First-principles data

formula  functional  remark  binding energy of the free neutral atom to the sheet (positive if bound) [eV]
Pt adsorbed on free-standing single-layer GaS  DFT-HSE06  not checked against measurements  2.98
single-atom Ni adsorbate on free-standing puckered GeS monolayer  DFT-HSE06  the same atoms are lower as another defect; not checked against measurements  2.29
Sn adsorbed on free-standing single-layer InSe  r²SCAN+rVV10  not checked against measurements  1.24
N adsorbed on free-standing single-layer WSi₂N₄  rev-vdW-DF2  not checked against measurements  0.47